Calculations on interstitial O near the interface of amorphous Al2O3 on amorphous InGaZnO4 (0.5 Å into the amorphous InGaZnO4 from interface 1, bonded to 1 O at charge +2, bonded to 2 Ga + 1 Zn at charge -2) with HSE06 (remark: one site in one model; the defect moves or rebonds away from this site) yield a net spin moment (charge state -1) of 1 μB, a length of the O atom's shortest bond, to Ga (charge state -1) of 1.801 Å, an intrinsic atomic orbital (IAO) charge of the O atom (charge state -1) of -0.94 e and a largest Hirshfeld spin of one atom, on O (charge state -1) of 0.86 μB.

Calculations on Sb adatom on a freestanding 1T-phase SnSe₂ monolayer with HSE06 (remark: such sites, shapes and spins missed their lab check) yield a net spin moment (charge +2) of 1 μB, a distance from the Sb atom to its nearest neighbour, Se (charge +2) of 2.59 Å, a height of the Sb atom above the sheet's outer atomic plane (charge +2) of 1.58 Å, a Bader charge of the Sb atom (charge +2) of 1.05 e, a net spin moment (charge +1) of 0.0 μB and a distance from the Sb atom to its nearest neighbour, Se (charge +1) of 2.74 Å.

Calculations on a Si dangling bond (backed by three Si, a centre of the Pb family) near the interface of SiO2 on Si(001) under 1.5% biaxial compression (0.9 Å on the silicon side of interface no. 1) with HSE06 (remark: one site in one model) yield a net spin moment (charge state -1) of 0.00 μB, a length of the Si atom's shortest bond, to Si (charge state -1) of 2.312 Å and an intrinsic atomic orbital (IAO) charge of the Si atom (charge state -1) of -0.31 e.

Calculations on S-site Pb in free-standing 2H-MoS₂ single layer with HSE06 (remark: such sites, shapes and spins missed their lab check) yield a net spin moment (charge 0) of 2 μB, a distance from the Pb atom to its nearest neighbour, Mo (charge 0) of 3.07 Å, a Bader charge of the Pb atom (charge 0) of 0.65 e, a net spin moment (charge -1) of 1 μB, a distance from the Pb atom to its nearest neighbour, Mo (charge -1) of 2.99 Å and a Bader charge of the Pb atom (charge -1) of 0.49 e.

Calculations on a single Na interstitial in silicon-rich amorphous SiN:H with 13% H content (charge: +1, configurational average over supercells) with r²SCAN (remark: the glass is a bond-switching model) yield a net spin moment (at the transition state of migration) of 0 μB, a distance from Na to its nearest atom (at the transition state of migration) of 1.97 Å and a strain energy of the glass (at the transition state of migration) of 0.98 eV.

With HSE06, we obtain for interstitial H near the interface of amorphous HfO2 on amorphous InGa3Zn2O8 (1.9 Å into the amorphous InGa3Zn2O8 from interface 2, bonded to 1 O at charge +1, bonded to 1 In at charge -1) (remark: one site in one model) a net spin moment (charge state +1) of 0.00 μB, a length of the H atom's shortest bond, to O (charge state +1) of 0.974 Å and an intrinsic atomic orbital (IAO) charge of the H atom (charge state +1) of 0.35 e.

Calculations on nitrogen vacancy near the Si₄O₅N₂/Si(001) interface (site in the amorphous Si₄O₅N₂ film, 0.4 Å off interface 1, CN = 3 (Si)) with HSE06 (remark: one site in one model) yield a net spin moment (charge state 0) of 1 μB, a shortest distance across the vacancy, Si-Si (charge state 0) of 2.42 Å and a largest Hirshfeld spin of one atom, on Si (charge state 0) of 0.42 μB.

With HSE06, we obtain for a near-interface O vacancy in Al₂O₃/4H-SiC(0001) (interface 2 between 4H-SiC (C face, (0001̄)) and amorphous Al₂O₃, 1.8 Å into the Al₂O₃, 3 Al nearest neighbours) (remark: one site in one model) a net spin moment (charge state -1) of 1 μB, a shortest distance across the vacancy, Al-Al (charge state -1) of 2.57 Å and a largest Hirshfeld spin of one atom, on Al (charge state -1) of 0.26 μB.

Calculations on the complex of one O₂ molecule with a free-standing hexagonal BN monolayer whose pore (one missing six-atom ring) is lined by 6 H atoms, one per rim atom (at the TS for diffusion through the layer) with HSE06-D3(BJ) on r2SCAN+rVV10 geometries (remark: the molecule can also react with the sheet) yield a net spin moment of 2 μB and a calculated gap between the filled and empty levels at Γ (in a periodic sheet of 72 atoms) of 2.21 eV.

Calculations on a Ga dangling bond (backed by three N) with Si in place of the Ga near the interface of Al2SiO5 on GaN(0001) (0.8 Å into the GaN from its (0001) gallium-face interface with Al₂SiO₅ (interface 1)) with HSE06 (remark: one site in one model) yield a net spin moment (charge state 0) of 0.00 μB, a length of the Si atom's shortest bond, to N (charge state 0) of 1.892 Å and an intrinsic atomic orbital (IAO) charge of the Si atom (charge state 0) of 0.73 e.

Calculations on C on Si's site near the interface of nitrided SiO2 on 4H-SiC(11-20) (in 4H-SiC, d = 3.7 Å from interface 2, site CN = 4 (C)) with HSE06 (remark: one site in one model) yield a net spin moment (charge state -2) of 0.00 μB, a length of the C atom's shortest bond, to C (charge state -2) of 1.58 Å and an intrinsic atomic orbital (IAO) charge of the C atom (charge state -2) of -0.26 e.

Calculations on defect complex V_O + 2 H near the heterointerface of an amorphous HfO₂ film on amorphous InGaZnO₄ (2.4 Å deep in a-InGaZnO₄, measured from interface 1) with HSE06 (remark: one site in one model) yield a net spin moment (charge state +1) of 1 μB and a largest Hirshfeld spin of one atom, on In (charge state +1) of 0.40 μB.